compound	symmetry	case	functional	cleavage energy [J/m^2]
ordered Mo0.5W0.5S2	C2/m, monoclinic	2D sheet, 1-layer	PBE+D3(BJ)	0.54
PbSiAs2	R3m	sheet, 2 layers	PBE+D3(BJ)	0.28
rhombohedral Bi2Te3	R-3m	sheet, 1 layer	rev-vdW-DF2	0.35
InGaSe2	P-3m1	sheet, 2 layers	PBE+D3(BJ)	0.29